Computed values

We ran r2SCAN+rVV10 on the reaction N-H* + N-Zr(NMe2)3* → (N)2Zr(NMe2)2* + HNMe2 (later ligand exchange; following N-H* + Zr(NMe2)4 → N-Zr(NMe2)3* + HNMe2; the grafted Zr is bonded to one NH and one NH2 of the surface) on β-Si3N4(0001) with 6.0 NH2 and 6.0 NH per nm² (1.50 nm² cell) and found that its saddle-point distance R(H···N) of the bond formed in the reaction is 1.25 angstrom, its saddle-point distance R(Zr···N) of the bond formed in the reaction is 3.15 angstrom, its TS bond length of the scissile N-H bond is 1.37 angstrom, its TS bond length of the scissile Zr-N bond is 2.37 angstrom and its saddle-point imaginary-mode frequency (lower bound) is 945 1/cm.
When the reaction O-Zr(NMe2)(OH)2* + H2O → O-Zr(OH)3* + HNMe2 (co-reactant's ligand exchange; following O-H* + Zr(NMe2)4 → O-Zr(NMe2)3* + HNMe2 and then O-Zr(NMe2)3* + H2O → O-Zr(NMe2)2(OH)* + HNMe2 and then O-Zr(NMe2)2(OH)* + H2O → O-Zr(NMe2)(OH)2* + HNMe2; the grafted Zr is bonded to one O and one OH of the surface) on OH-terminated α-cristobalite SiO2(101) with 4.9 OH nm⁻² as single silanols (computational cell spanning 1.63 nm^2) is calculated with r2SCAN+rVV10, the saddle-point distance R(H···N) of the bond formed in the reaction is 1.51 angstrom, the saddle-point distance R(Zr···O) of the bond formed in the reaction is 2.36 angstrom, the TS bond length of the scissile O-H bond is 1.09 angstrom, the TS bond length of the scissile Zr-N bond is 2.16 angstrom and the saddle-point imaginary-mode frequency (lower bound) is 308 1/cm.
We ran r2SCAN+rVV10 on the reaction N-H* + Ta(NtBu)(NEtMe)3 → N-Ta(NtBu)(NEtMe)2* + HNEtMe (first ligand exchange) on θ-TaN(0001) terminated by a full layer of NH at the sites of the next N layer (0.89 nm² simulation cell) (remark: crowded by its periodic images; its electronic state is in doubt) and found that its TS distance between the H and N atoms that become bonded is 1.40 angstrom, its TS distance between the Ta and N atoms that become bonded is 2.26 angstrom, its d(N–H) at the TS (bond cleaved) is 1.17 angstrom, its d(Ta–N) at the TS (bond cleaved) is 2.27 angstrom and its lower bound on the imaginary mode frequency at the first-order saddle point is 251 1/cm.
When the reaction O-H* + SiMe3(NHSiMe3) → O-SiMe3* + SiMe3(NH2) (first ligand exchange) on non-crystalline InGaZnO4 bearing 6.9 surface OH groups per nm² (computational cell spanning 1.16 nm^2) is calculated with r2SCAN+rVV10 (remark: one patch of a glass that a learned potential made), the saddle-point distance R(H···N) of the bond formed in the reaction is 1.03 angstrom, the saddle-point distance R(Si···O) of the bond formed in the reaction is 2.24 angstrom, the TS bond length of the scissile O-H bond is 1.91 angstrom and the TS bond length of the scissile Si-N bond is 1.90 angstrom.